First-principles data

formula, symmetry, theory, remark, mixing energy relative to YWAs3 and YMoAs3 in the P21/m structure [meV per atom]
ordered YMo0.5W0.5As3, #6, LAK, doubtful: it includes the strain energy of another functional's geometry, 0.211